* monoclinic AgCrO2 in C2/m: DFT-PBEsol shortest Cr–X distance (X in the first shell) 1.972 angstrom, longest Cr bond length in the first coordination shell 1.973 angstrom
* Co3Cu2 in Immm, +1.6% uniaxial strain along [100]: MEAM (force field) mean atomic volume 11.6 Å^3/atom